Simulation summary

* defect complex of C_O and H near the interface of amorphous HfO$_{2}$ on amorphous InGaZn$_{4}$O$_{7}$, 6.2 angstroms inside the InGaZn$_{4}$O$_{7}$ (amorphous) from interface 1: r2SCAN (remark: one site in one model; includes a wider rearrangement of the stack; an unsure charge correction; not checked against measurements) H dissociation energy to interstitial H 5.8 Å into a-InGaZn$_{4}$O$_{7}$, E$_{F}$ at the VBM of a-InGaZn$_{4}$O$_{7}$ 0.26 eV, binding energy of H relative to interstitial H at 5.8 Å into the amorphous InGaZn$_{4}$O$_{7}$, positive for bound, E$_{F}$ at the a-InGaZn$_{4}$O$_{7}$ midgap 0.26 eV, H dissociation energy to interstitial H 5.8 Å into a-InGaZn$_{4}$O$_{7}$, E$_{F}$ at the CBM of a-InGaZn$_{4}$O$_{7}$ 0.26 eV